Within HSE06 + spin-orbit coupling, conduction electrons in ScGe2TaO8 (I-4m2) is found to have a Seebeck coefficient at 300 K and a carrier concentration of 1e+18 cm⁻³ of -628 μV K⁻¹, a Seebeck coefficient at 300 K and a carrier concentration of 1e+19 cm⁻³ of -430 μV K⁻¹, a Seebeck coefficient at 300 K and a carrier concentration of 1e+20 cm⁻³ of -239 μV K⁻¹ and a Seebeck coefficient at 300 K and a carrier concentration of 1e+21 cm⁻³ of -92 μV K⁻¹.

Sr2Co(SeO3)3 (P-1) (at 300 K) was studied in r2SCAN+U, where its size of cubic forces relative to harmonic forces in per cent for classical thermal motion equals 16, its percentage of the inverse lifetime of heat-carrying phonons due to four-phonon collisions equals 14 and its coherence contribution to lattice thermal conductivity in percent equals 27.

Within HSE06 + spin-orbit coupling, conduction electrons in PtSnS (Pca21) is found to have a peak thermoelectric power factor per relaxation time at 300 K for a thermopower magnitude of 100 μV/K or more of 9.6 ×10¹⁰ W/(m K² s).

Within HSE06 + spin-orbit coupling, Sr8P5F (I-4) is found to have a number density of carriers of each sign without doping at 900 K of 2e+15 cm⁻³.